DFT results

1. amorphous SiO2 with 4.1 OH per nm², band of the bend of OH bonded to Si (mixed with the motion of the slab's own bonds; Si-O stretch of OH bonded to Si; the 2nd highest in wavenumber of 3 such; one mode per cell) at the reacting site before the step O-H* + Si(nPr)(OMe)3 → O-Si(OMe)3* + C3H8, 1.5 nm² cell: r²SCAN+rVV10 (remark: such values missed their lab check in r2SCAN+rVV10; one small patch, and a learned potential made the glass; less sure, as it couples to atoms that were held) band position (harmonic approximation) 870 cm-1
2. m-HfO2, S incorporated on the O sublattice paired with Lu incorporated on the Hf sublattice (S_O–Lu_Hf), charge +3, at a 3-fold site of O, C1 symmetry, local vibrational mode: the 2nd highest of 2, mainly a stretch of O-S: PBEsol at r²SCAN's lattice (remark: its lab check passed, but had no case like this; may lie within the host's longitudinal optical band) harmonic wavenumber ν̃ 819 cm-1